{"formula": "MgSr5", "sg": "R32", "xc": "PBEsol", "calculated band gap [eV]": 0.00}
{"formula": "NiMo", "sg": "Pmma", "xc": "r2SCAN", "density [g/cm³]": 9.938, "mean distance to the nearest neighbour [Å]": 2.584, "lattice constant a [Å]": 4.255, "lattice constant b [Å]": 2.609, "lattice constant c [Å]": 4.655, "mean distance from the Ni site to its 12 nearest neighbours [Å]": 2.626}
{"formula": "barium platinate", "sg": "Cmcm", "case": "constrained to the SrPtO3 lattice", "xc": "r2SCAN", "calculated smallest direct gap [eV]": 0.999}
{"formula": "PdSr3As4", "sg": "Immm", "case": "ε_biax = +1.2% in the (001) plane", "xc": "HSE12s", "volume [Å³ per atom]": 27.6}
{"formula": "Mg2SrP2", "sg": "I4/mmm", "xc": "TM", "mean electron effective mass [electron masses]": 0.28}
{"formula": "Al2GaN3", "sg": "P-3m1", "case": "at 8 GPa", "xc": "PET-OMat-S (machine-learned potential)", "volume [Å³ per atom]": 8.6}
{"formula": "SrGeO2", "sg": "Pmmn", "xc": "r²SCAN+rVV10", "hole mass (harmonic mean over directions) [m_e]": 3.127}
{"formula": "InPtSc", "sg": "P-62m", "xc": "LDA", "remark": "doubtful: it includes the strain energy of another functional's geometry", "formation energy [eV per atom]": -0.95}
{"formula": "gallium vanadate", "sg": "I4_1/amd", "case": "constrained to the ScVO4 lattice", "xc": "r2SCAN", "remark": "without LO-TO splitting", "highest zone-center phonon frequency [cm⁻¹]": 838}
{"formula": "Sn3AlV4Ta4", "sg": "P2/m", "xc": "PBEsol", "formation energy [eV per atom]": 0.02}
{"formula": "Hf5Al", "sg": "Cmmm", "xc": "HISS", "remark": "without LO-TO splitting", "highest zone-center phonon frequency [cm⁻¹]": 238}
{"formula": "AgCs2Cl", "sg": "P4/mmm", "xc": "SevenNet-l3i5 (machine-learned potential)", "remark": "without LO-TO splitting", "highest zone-center phonon frequency [cm⁻¹]": 85}